Simulation summary

Calculations on Ru on Ti's site in Ti in P63/mmc with r²SCAN yield a μ(Ru) of 0 μ_B, a relaxation volume ΔV_rel of -4.8 Å³ and a minimum Ru-Ti distance of 2.53 Å.